Computed values

r2SCAN+rVV10//rev-vdW-DF2 predicts that SiH2Cl2(ads) → SiH2Cl(ads) + Cl(ads) on TiSi2(111) (C54 phase, Si termination, Si precoverage 8.8 nm⁻²) (1.36 nm² cell) (remark: the same calculation in rev-vdW-DF2 missed its lab check on clean surfaces' barriers; it binds differently on the clean surface; the clean surface's value is doubtful) has a ΔETS relative to the clean surface (gas-phase reference for both) of 0.79 eV. ωB97M(2) with measured sublimation enthalpies gives the reaction Ir(C2H4)2(acac)(g) + 0.05072 (CH3)3CNH2(g) → Ir(s) + 19/23 Hacac(g) + 0.2246 CH3CCH(g) + 2 C2H4(g) + 0.05072 HCN(g) + 8/23 CO(g) (Hacac: acetylacetone (enol), acac: acetylacetonate) (remark: the same calculation in ωB97M-V missed its lab check) a ΔHr at 298 K of 1.09 eV.